r2SCAN+rVV10 run on ordered CoSb2.25As0.75 in R-3 finished: D_calc = 7.54 g cm⁻³, energy above the convex hull of competing phases = 28 meV atom⁻¹, atomization energy per atom = 3.56 eV/atom
r2SCAN+rVV10 run on Cu11Cd6Sn5RuSiTe18Se6 in P1 finished: compression modulus = 54 GPa